Mg2CoO4 (Fd-3m), neutral Co_Mg defect, 28-atom cell by PBE → average outward movement of the atoms coordinating the defect site -0.149 Å, maximum atomic displacement in the host lattice 0.155 Å
hafnium diselenide (P-3m1), neutral V_Hf defect, under -1.5% of biaxial strain in the (0001) plane, 27-atom cell by PBE+D3(BJ) → average outward movement of the atoms coordinating the defect site 0.043 Å, maximum atomic displacement in the host lattice 0.053 Å
Rh2Bi (Fm-3m), neutral V_Rh defect, 24-atom cell by r²SCAN → average outward movement of the atoms coordinating the defect site -0.079 Å, maximum atomic displacement in the host lattice 0.079 Å
HfNbZr2O8 (Fmm2), neutral Nb_Zr defect, 24-atom cell by PBEsol → average outward movement of the atoms coordinating the defect site -0.079 Å, maximum atomic displacement in the host lattice 0.370 Å
MgCdZnTe3 (P3m1), neutral Zn-on-Mg antisite, 24-atom cell by PBE → average outward movement of the atoms coordinating the defect site -0.096 Å, maximum atomic displacement in the host lattice 0.123 Å
Ru4CoNiAl6 (Cmmm), neutral Al vacancy (8-fold site), 36-atom cell by PBEsol → average outward movement of the atoms coordinating the defect site -0.074 Å, maximum atomic displacement in the host lattice 0.133 Å
TaNb3AsP3 (Pmm2), neutral V_Nb defect (next to 4 As and 2 P), 32-atom cell by r²SCAN → average outward movement of the atoms coordinating the defect site -0.049 Å, maximum atomic displacement in the host lattice 0.065 Å
rock-salt titanium nitride, neutral V_Ti defect, 32-atom cell by PBE → average outward movement of the atoms coordinating the defect site 0.042 Å, maximum atomic displacement in the host lattice 0.064 Å
scheelite-type calcium selenate, neutral V_Se defect, 24-atom cell by r²SCAN → average outward movement of the atoms coordinating the defect site -0.330 Å, maximum atomic displacement in the host lattice 1.250 Å
barium selenide (I4/mmm), neutral V_Ba defect, under -0.75% of biaxial strain in the (001) plane, 32-atom cell by PBEsol → average outward movement of the atoms coordinating the defect site 0.125 Å, maximum atomic displacement in the host lattice 0.138 Å
SnGe4STe4 (Cm), neutral V_Ge defect (site 3 of 4), 30-atom cell by rVV10 → average outward movement of the atoms coordinating the defect site 0.034 Å, maximum atomic displacement in the host lattice 0.155 Å
Hf4CN2 (I-4m2), neutral V_N defect (site 1 of 2), 35-atom cell by r²SCAN → average outward movement of the atoms coordinating the defect site 0.056 Å, maximum atomic displacement in the host lattice 0.075 Å
Mo3S4SeTe (Cm), neutral Se_S defect (site 2 of 4), 27-atom cell by r2SCAN+D3(BJ) → average outward movement of the atoms coordinating the defect site 0.013 Å, maximum atomic displacement in the host lattice 0.040 Å
NbMoSe4 (P-6m2), neutral V_Mo defect, 24-atom cell by r2SCAN+D3(BJ) → average outward movement of the atoms coordinating the defect site 0.026 Å, maximum atomic displacement in the host lattice 0.063 Å
SbAs7 (Pm), neutral Sb_As defect (site 5 of 7), 64-atom cell by PBE+D3(BJ) → average outward movement of the atoms coordinating the defect site 0.069 Å, maximum atomic displacement in the host lattice 0.120 Å
Zn2SnGeO6 (R3), neutral V_Sn defect, 40-atom cell by PBEsol → average outward movement of the atoms coordinating the defect site 0.129 Å, maximum atomic displacement in the host lattice 0.473 Å